Calculated properties

GaInS₂, two-dimensional crystal
functional: LDA
electron affinity: 4.40 eV

MoSeTe, two-dimensional crystal
functional: PBEsol
remark: doubtful
electron affinity: 4.82 eV

GeSSe, two-dimensional crystal, ε_biax = +3% in plane
functional: PBE
remark: doubtful
electron affinity: 6.10 eV

BiITe, two-dimensional crystal, ε_biax = +2% in plane
functional: HSE03
remark: doubtful
electron affinity: 4.51 eV

LiBiCl4, sheet
functional: PBEsol
electron affinity: 4.72 eV

Sb4S3SeTe2, sheet, +2.4% uniaxial strain in its plane, at right angles to a shortest lattice vector
functional: r2SCAN
remark: doubtful
electron affinity: 4.54 eV

Bi₃SbTe₆, two-dimensional crystal
functional: HSE06
electron affinity: 4.22 eV

MoSSe, two-dimensional crystal, ε_xx = +3.6%, other strain components zero, x ∥ shortest lattice vector
functional: PBE
remark: doubtful
electron affinity: 4.00 eV